- LaBi2 (Cmce), Zr substituting for La, 1 in 8: PBEsol unit cell dimension a 6.516 Å, cell parameter along the b axis 6.386 Å, unit-cell edge length c 18.04 Å, avg. dopant–NN distance (9 neighbors) 3.266 Å, change in cell volume per atom -1.815 %
- Ti5NiBSi2 (Amm2, no. 38): MACE-MPA-0 (machine-learned potential) formation enthalpy -0.68 eV/atom
- SnSi2Ge3 (P3m1, no. 156): PBEsol unit cell dimension a 4.048 Å, unit-cell edge length c 9.958 Å, density ρ 4.615 g cm⁻³, mean nearest-neighbour distance 2.431 Å, smallest separation between two non-hydrogen atoms 2.382 Å
- 3R-WS2 (R3m), sheet, 2 layers: r2SCAN (remark: doubtful) conduction band minimum below the vacuum level 3.88 eV
- HfSiC2(11-20) (R3m, no. 160), 8.2 Å film: HSE06@PBE ionisation energy 4.18 eV
- MgZn2-type ZrRu2, point defect Vac_Zr (q = 0), 36-atom cell, Ru-rich: r2SCAN (remark: doubtful: it includes the strain energy of another functional's geometry) ΔE_f 2.30 eV
- CuPt-ordered In0.5Ga0.5Sb, point defect Sn_Sb (next to 3 Ga and 1 In), 1 in 14: LDA substitutional energy 0.47 eV
- PbSe, thin film exposing the (001) face, about 9 Å thick, with Sn for the outermost Pb: HSE06@PBE conduction band minimum below the vacuum level 3.81 eV
- ordered CuHg0.5Zn0.5(110) (Pmmm, no. 47), 4.3 Å film: PBEsol work function φ 4.50 eV
- anti-rutile Ti2N, point defect Vac_N (q = 0), 24-atom cell, Ti-rich: PET-MAD-S 1.6 (machine-learned potential) ΔE_f 0.35 eV
- TiWO5 (Pmn2_1, no. 31): HSEsol calculated minimum vertical band gap 3.142 eV
- TiWSi4(110) (F222, no. 22), 8.1 Å film: PBEsol mean nearest-neighbour distance 2.476 Å, slab thickness between the outermost nuclei 7.310 Å, min. internuclear distance 2.424 Å
- ordered MoSe0.5Te1.5 (P2_1/m, no. 11), point defect Vac_Te (q = 0) (site 3 of 3), 24-atom cell, from the pure elements: vdW-DF2 (remark: doubtful: it includes the strain energy of another functional's geometry) ΔE_f 0.91 eV
- Ge2SeTe (P21/m): rev-vdW-DF2 formation enthalpy -0.15 eV/atom
- SnSi2O6 (C2): PBEsol unit cell dimension a 9.199 Å, cell parameter along the b axis 4.865 Å, unit-cell edge length c 5.680 Å, density ρ 3.540 g cm⁻³, mean nearest-neighbour distance 1.660 Å, average distance between Sn and its 4 nearest neighbours 1.937 Å
- Ga2AlAs3 (I-4m2), (100) surface, 8.1 Å film: HSEsol conduction band minimum below the vacuum level 3.84 eV
- ordered LiZnSb0.5P0.5 (P-4m2, no. 115): r2SCAN G_H 40.10 GPa, E_Hill 96.83 GPa, energy relative to the composition-weighted average of LiZnP and LiZnSb in their F-43m forms 42.74 meV atom⁻¹, ν (Hill average) 0.207, speed of sound (longitudinal, polycrystalline) 4.913 km/s, polycrystalline shear wave velocity 2.986 km/s
- corundum-type Ga2O3(0001), 9.1 Å film: HSE06@PBE calculated VBM–CBM gap 4.29 eV; vs experiment: bulk Ga2O3 (α, corundum, R-3c): band gap = 5.1 eV
- ScIn3O6 (R3, no. 146), point defect Ti_Sc, 1 in 4: LAK (remark: doubtful: it includes the strain energy of another functional's geometry) substitutional energy 2.05 eV
- CrTiZrN3(010) (Imm2, no. 44), 6.6 Å film: PBE electronic DOS in a window of about ±0.2 eV centered on the Fermi energy 0.367 states/eV per atom, spin polarization P close to the Fermi level 10.80 %, max. atomic spin moment m_s 2.454 μ_B
- K2MnTe2 (Ibam, no. 72), point defect Sb_Te, 12.5% Sb: PBE cell spin magnetic moment 19 μ_B, max. atomic spin moment m_s 4.085 μ_B
- AuCuSn2 (Imm2), (010) surface, 16.0 Å film: PW91 work function φ 4.26 eV
- MoW2N3 (R32), C substituting for N, 1 in 12: PBE electronic DOS in a window of about ±0.4 eV centered on the Fermi energy 0.526 states/eV per atom
- SiGe (C2/m), (001) surface, 20.1 Å film, hydrogen-capped: LDA ionisation energy 4.30 eV